Si-I, (Coᵢ + In_{Si}) complex, charge 0, spin 1, about C3v symmetry, nucleus: Co with 9 Si at 2.46 to 2.80 Å and 1 In at 2.57 Å, part of the defect and with the most spin / r2SCAN on HSE06 geometries / Voronoi spin population of the atom: 1.631 electrons
clean TiN(100), surface Ti atom (bonded to 5 N, and to Ga of the adsorbate; 0.1 Å below the adsorbate-free surface's top heavy atom) beside the adsorbed product of the step GaEt3 → GaEt2* + Et*, coverage 0.86 × 10¹⁴ cm⁻² / RPBE ΔSCF on r2SCAN+rVV10 geometries (remark: its lab check passed, but had no case like this; its calibration, in a metal, may not carry over; the product may have lower forms) / EB(Ti 2p3/2) (EF = 0, calibrated to one experimental line): 454.60 eV
Ni adatom/4H-SiC(0001):H (one H on each outermost Si) / transition-state theory on HSE06//r2SCAN+rVV10 with r2SCAN+rVV10's prefactor (remark: the same calculation in r2SCAN+rVV10 missed its lab check on barriers) / site-to-site jump frequency per path along the easiest direction at 25 °C: 510000 s⁻¹ / site-to-site jump frequency per path along the easiest direction at 100 °C: 1.3e+07 s⁻¹ / site-to-site jump frequency per path along the easiest direction at 250 °C: 5.3e+08 s⁻¹ / site-to-site jump frequency per path along the easiest direction at 400 °C: 4.2e+09 s⁻¹
aminated m-HfO₂(001) with 3.8 bridging NH₂/nm² and 3.8 bridging OH/nm², C atom (bonded to O and 2 C; one of 2 alike) of intact adsorbed acetylacetone (enol), coverage 0.95 × 10¹⁴ cm⁻² / PBEsol ΔSCF on r2SCAN+rVV10 geometries (remark: not checked against measurements; the surface is metastable, as it has a lower form; at best metastable, as a reacted form is lower; less sure, as electrons probably drifted into a level that the hole pulls down) / core-level C 1s binding-energy shift relative to C bonded to O and 2 C in gaseous Hacac, C-O 1.25 Å, C-C 1.43 to 1.50 Å: -0.60 eV
reaction MoO2(acac)2* + H* → MoO2(acac)* + Hacac* on Mo(111), Hacac: acetylacetone (enol), acac: acetylacetonate / r2SCAN+rVV10//rev-vdW-DF2 (remark: the same calculation in rev-vdW-DF2 missed its lab check; probably too high; only an estimate, as no saddle converged) / ΔE‡ from the separately adsorbed reactants: 1.12 eV
β-Si₃N₄(0001) (Cl: 6.0 nm⁻², NH: 6.0 nm⁻²), etch step (*N)2(*NH)SiCl + HF(g) → (*N)(*NH)SiClF + *NH (HF breaking the Si-N back bond (to *N)), A_cell = 1.50 nm² / r2SCAN+rVV10 / zero-point contribution to the activation barrier measured from the adsorbed reactant: 0.00 eV / ZPE(TS) − ZPE(separated reactants): 0.03 eV / ZPE correction to E_ads (before reaction): 0.04 eV / zero-point energy difference, product minus isolated reactants: 0.11 eV
complex of one oxygen vacancy and 2 hydrogen atoms near the interface of amorphous SiO₂ with the β-Ga₂O₃(2̄01) substrate, 1.0 Å on the β-Ga₂O₃ side of interface 1 / DFT-HSE06 (remark: one site in one model; this method missed its lab check) / isotropic 69Ga hyperfine splitting constant of the atom bearing the most spin density, in the +1 charge state: 6062.3 MHz
the reaction TiF4(g) + 4 SiCl4(g) + 8 H2(g) → TiSi2(s) + 2 SiF2(g) + 16 HCl(g) / rev-vdW-DF2 (remark: this method missed its lab check, putting depositions too far uphill) / reaction energy (electronic): 14.06 eV / ΔG_rxn (200 °C, each gas at 1 bar): 9.91 eV / ΔG_rxn (300 °C, each gas at 1 bar): 9.06 eV / ΔG_rxn (400 °C, each gas at 1 bar): 8.22 eV
polar Pca2₁ phase of ZrO₂ with 3.12 cat.% Ba and 3.12 cat.% Mo, zero external stress, one Zr₃₀BaMoO₆₄ SQS supercell, one domain, index 1 for the long axis and 3 for the polar axis, pointing along P relative to fluorite / r2SCAN+rVV10 (remark: not checked against measurements; uncertain, as one strain is very soft) / piezoelectric coefficient d33: -4.0 pm/V / piezoelectric coefficient d31: -8.5 pm/V / piezoelectric coefficient d32: -2.0 pm/V / piezoelectric coefficient d15: -4.4 pm/V / piezoelectric coefficient d24: 11.1 pm/V
amorphous InGaZnO₄ bearing 6.9 OH groups per square nanometer, surface Ga atom (bonded to 4 O, and to O of the adsorbate; 2.3 Å below the adsorbate-free surface's top heavy atom) beside the adsorbed product of the step O-GaEt2* + H2O → O-GaEt(OH)* + C2H6 (earlier: GaEt3 binds at O-H and loses Et as C2H6), coverage 0.86 × 10¹⁴ cm⁻² / r2SCAN on r2SCAN+rVV10 geometries (remark: one small patch, and a learned potential made the glass; the surface is metastable, as it has a lower form; the product may have lower forms) / Bader charge on Ga in the ground state: 1.94 e / final-state Bader charge of Ga, including the core-hole charge: 2.32 e
amorphous In-Ga-Zn oxide (In:Ga:Zn = 4:1:1), In atom (bonded to 5 O at 2.05 to 2.23 Å), defect-free, quenched sample 7 / LAK on r2SCAN geometries (remark: such values missed their lab check, which had only other elements; a learned potential made the glass) / quadrupole coupling constant C_Q of ¹¹⁵In: 294 MHz
ScAl [Pm-3m], Au migration by the vacancy mechanism, on Sc's site, paired with a vacancy of Sc / DFT-r2SCAN (remark: not checked against measurements) / Eb(solute–vacancy), with Eb > 0 for attraction: 0.16 eV
diamond-cubic Ge [Fd3̄m], (Oᵢ + N_{Ge}) complex, at the measured lattice, charge 0, spin 1/2, about C1 symmetry, nucleus: O with 2 Ge at 1.77 to 1.80 Å, part of the defect, 3.48 Å from the atom with the most spin / DD-PBE0 on HSE06 geometries / e²qQ/h for ¹⁷O: -6.55 MHz / Voronoi spin population of the atom: 0.008 electrons
amorphous mixed oxide of indium, gallium and zinc in the atomic proportions 1:2:1, O atom (bonded to 3 In and 1 Ga; to 2 In and 1 Ga without the defect; 2.67 Å from the defect) at an O vacancy with one H 3.9 Å away (charge -1; as H on metal; the missing O was bonded to 1 In and 2 Ga; the metals nearest to the vacant site are In at 1.4 Å, Ga at 1.7 Å, Zn at 2.2 Å, Ga at 2.8 Å and Zn at 3.6 Å) / DFT-r2SCAN (remark: such values missed their lab check; a learned potential made the glass; metals trap two of the electrons, and in HSE06 such forms are almost never as stable as charge +1; the sign means little, as η is near 1) / oxygen-17 quadrupolar coupling C_Q: 2.26 MHz / EFG asymmetry parameter η: 0.93
free-standing rutile (P42/mnm) TiO₂(110) slab with 6 cation layers, 2×1 supercell, non-passivated, 2 Ga_Ti and 1 V_O in each 38 Å² cell, dopants placed in the outermost cation layer / r2SCAN+rVV10 (remark: not checked against measurements) / ⟨ECoN⟩ of Ga: 4.0 / mean Ga bond distance: 1.854 Å / mean Ga Bader charge: 1.91 e / closest Ga···Ga contact distance: 2.63 Å / shortest Ga–V_O distance: 2.22 Å / average change in bond vectors far from the dopants: 0.01 Å
short-circuited ZrB₂/wz-Al₀.₇₅Y₀.₂₅N/ZrB₂ heterostructure (B-terminated electrodes, all layers (0001)-oriented), 8 cation planes thick, ordered alloy with zigzag chains of the rarer cation, AlB2-type ZrB2 strained to fit the film, abrupt single-domain model, at the interface that the polarization points away from / r2SCAN+rVV10 (remark: not checked against measurements; the electrode is strained by up to 5.6%) / areal density of N(film)–B(electrode) contacts: 10.7 per nm² / shortest N(film)–B(electrode) distance: 1.56 Å / interatomic distance averaged over N(film)···B(electrode) contacts: 1.57 Å / areal density of Y(film)–B(electrode) contacts: 16.1 per nm² / shortest Y(film)–B(electrode) distance: 2.70 Å / interatomic distance averaged over Y(film)···B(electrode) contacts: 2.85 Å
ZB GaAs, (V_{As} + Se_{As}) complex, net magnetization 0 μB (q = +2), 1 μB (q = +1) / DFT-r2SCAN (remark: one charge is never the lowest (negative U); the pair isn't bound at some charges; the carrier changes its orbital on the way; one vibration describes it poorly; such barriers missed their lab check, and real ones can be far lower) / Eb (Marcus), electron capture, q = +2: 0.01 eV / ΔEb for hole capture, q = +1 (classical, from potential energy curves along the configuration coordinate): 0.04 eV / Marcus activation energy for hole capture by the defect in charge state +1: 0.02 eV
otherwise uncovered germanium (001) surface with 2×1 periodicity, reaction Br* + H* → HBr(g) (recombinative desorption) at the two atoms of one dimer (Ge-Br and Sn-H), in-plane supercell area 2.56 nm² / HSE06-D3(BJ)//r2SCAN+rVV10 (remark: not checked against measurements) / ΔE to the non-interacting products (reaction energy): 1.77 eV / reaction energy to the adsorbed products, before desorption: 1.35 eV / E_des of the gaseous product: 0.41 eV
amorphous In-Zn oxide (In:Zn = 2:1), O atom (neighbours Zn at 1.94 Å (which has 4 O), Zn at 1.95 Å (4 O), In at 2.01 Å (5 O); 2.44 Å from the defect) at an O vacancy holding two H (charge 0; as two H on metals; the missing O was bonded to 1 In and 2 Zn; nearest metals Zn at 2.0 Å, In at 2.1 Å, Zn at 2.3 Å, In at 3.4 Å and In at 3.4 Å) / HSE06 ΔSCF on r2SCAN geometries (remark: not checked against measurements; a learned potential made the glass) / core-electron binding energy shift ΔCEBE of O 1s from the O mean in the defect-free film: -0.28 eV
adsorbate-free Co(0001) surface, ordered monolayer of the alkyne C12H5F17 (R-C≡CH → RCC* + ½ H2, R = 1H,1H,2H,2H-perfluorodecyl), areal density 3.17 nm⁻², 1-molecule supercell / r2SCAN+rVV10 on rev-vdW-DF2 geometries (remark: not checked against measurements; uncertain by about 0.2 μB) / change in spin moment of the ferromagnetic slab upon adsorption: 0.1 μB per molecule
bixbyite In₂O₃, (V_{O} + Mg_{In}) complex, In site with 6 O ligands, mean bond length 2.19 Å, net spin moment 1 μB when the charge is +2 and 0 μB when it is +1, metastable geometry at charge +1 / DFT-HSE06 (remark: such values missed their lab check) / effective harmonic phonon energy of the q = +2 potential energy curve in the +2/+1 configuration coordinate diagram: 28 meV / relaxation energy in charge state +1, from the equilibrium geometry of charge state +2: 1.40 eV / electron–phonon coupling strength (Huang–Rhys factor) in charge state +1, from the geometry of charge state +2: 33 / effective harmonic phonon energy of the q = +1 potential energy curve in the +2/+1 configuration coordinate diagram: 39 meV / PL band width W(0 K) for electron capture by the +2 state: 0.58 eV
wurtzite AlN [P63mc], Ga on Al's site next to interstitial H, charge 0, spin 1/2, about Cs symmetry, nucleus: N with 4 Al at 1.88 to 1.90 Å, 2.32 Å from the atom with the most spin / DFT-HSE06 (remark: this charge is never the stable one) / isotropic part of the nitrogen-14 hyperfine tensor: 8.63 MHz / dipolar hyperfine coupling T of ¹⁴N (A∥ = A_iso + 2T): 3.12 MHz / quadrupolar coupling constant CQ for nitrogen-14: -0.04 MHz / Voronoi spin population of the atom: 0.056 electrons / site-projected net spin of s character (PAW sphere): 0.004 electrons / p-projected spin magnetization within the atom's PAW sphere: 0.038 electrons
V_As near the Al₂O₃/As-terminated GaAs(001) interface, 6.5 Å into the GaAs from interface 1, the upper As-terminated (001) face of GaAs against Al2O3, at a site bonded to 4 Ga / HISS (remark: one site in one model; a metastable level in HSE06; the same calculation in HSE06 missed its lab check) / E(+3/+2) − EV, with EV of GaAs: 0.24 eV / E(+1/0) − EV, with EV of GaAs: 1.00 eV
amorphous In-Ga-Zn oxide (In:Ga:Zn = 1:4:1), O atom (bonded to 3 Ga; 3.65 Å from the defect) at interstitial H (charge +1; as a hydroxyl; nearest metals Zn at 2.5 Å, Ga at 2.5 Å, Ga at 2.6 Å, Zn at 2.6 Å and Ga at 2.7 Å) / LAK on r2SCAN geometries (remark: such values missed their lab check; a learned potential made the glass) / oxygen-17 quadrupolar coupling C_Q: 4.44 MHz
gaseous La(NMe2)3, name: tris(dimethylamido)lanthanum / ωB97X-D3(BJ) / zero-point energy EZP: 6.609 eV
intermetallic AuAl₂ [Fm3̄m], Ni_{Au} center, element-rich limits at μi = μi(pure element) or where a vacancy formation energy reaches zero, other compounds neglected / DFT-r2SCAN (remark: not checked against measurements) / solution energy of Ni under Au-rich conditions, relative to bulk Ni: 0.04 eV / solution energy of Ni under Al-rich conditions, relative to bulk Ni: -1.41 eV
O-vacancy defect near the interface between SiO₂ and Si(110), distance to interface 1 = 4.3 Å, in a-SiO₂, Si coordination number 2 / DFT-HSE06 (remark: one site in one model) / net spin moment of the cell at charge +1: 1 Bohr magnetons / nearest Si–Si spacing across the vacancy for q = +1: 5.11 Å / highest Hirshfeld atomic spin density, on Si, q = +1: 0.67 Bohr magnetons
out-diffusion of fluorine at the stepped (211) surface of rhodium, F coverage 1.4 nm⁻², lowest-energy subsurface site (depth ≤ 2.15 Å) → lowest-energy adsorption site / r2SCAN+rVV10 + harmonic transition-state theory on rescaled rev-vdW-DF2 geometries and vibrations (remark: not checked against measurements; the slab may have a lower magnetic state; a host atom moved far off its site; the saddle leads to a state with a displaced host atom; almost no barrier, so only a formal rate) / log₁₀[k(200 °C)/s⁻¹]: 12.6 / log₁₀[k(300 °C)/s⁻¹]: 12.6 / log₁₀[k(400 °C)/s⁻¹]: 12.7
Tm-doped monoclinic ZrO₂ (P21/c) with Tm on 18.8% of cation sites and charge-compensating vacancies on 4.69% of O sites, fully relaxed, single Zr₂₆Tm₆O₆₁ SQS / DFT-r2SCAN (remark: not checked against measurements; the polar phase is strongly distorted; the monoclinic phase is strongly distorted) / relative energy with respect to the ferroelectric Pca2_1 phase: -20.3 meV per formula unit
tetragonal-phase (P4mm) PbTiO₃ (001) capacitor with a SrO-ended SrRuO₃(001) lower electrode and a Pt(001) upper electrode, shorted, 17 cation planes ending in TiO₂, cubic perovskite SrRuO₃ and fcc Pt electrodes coherently matched to the film, abrupt single-domain model, P pointing from the top interface toward the bottom after self-switching from the opposite polarity / LDA on r2SCAN+rVV10 geometries (remark: not checked against measurements; carriers spilled into the film in r2SCAN+rVV10, so barriers and fields reflect a pinned band edge, not the interface) / through-thickness electric field in the film (positive along P, negative against it): -2.6 MV/cm
clean Si₀.₅Ge₀.₅(100)-p(2×2) with buckled dimers and adsorbed HCOOH, adsorbed without dissociation, 0.82/nm² / r2SCAN+rVV10 (remark: this method missed its lab check; one random arrangement of the alloy) / E_slab+ads − E_slab − E_ads,free: -1.25 eV
Al(CH2CHCH2)I2 adsorbed on Al-terminated Ni2Al3(10-11) / r2SCAN+rVV10//rev-vdW-DF2 (remark: the same calculation in rev-vdW-DF2 missed its lab check on binding energies) / adsorption free energy in the harmonic approximation at 200 °C and 10 Pa: -1.86 eV / adsorption free energy in the harmonic approximation at 300 °C and 10 Pa: -1.54 eV / adsorption free energy in the harmonic approximation at 400 °C and 10 Pa: -1.22 eV